intermetallic Pd12Ag3Sn (P4/mmm) was studied in GGA-PBEsol, where its atomic volume equals 15.2 Å3/atom.

YTlSe2 (R-3m) was studied in r²SCAN, where its bulk modulus K equals 43 GPa.

intermetallic Sc5RhZn4 (P4/mmm) was studied in GGA-PBEsol, where its electronic DOS in a window of about ±0.2 eV centered on the Fermi energy equals 0.857 states/eV per atom.

intermetallic Pt3Ni4 (R3) was studied in r²SCAN, where its bulk modulus K equals 207 GPa.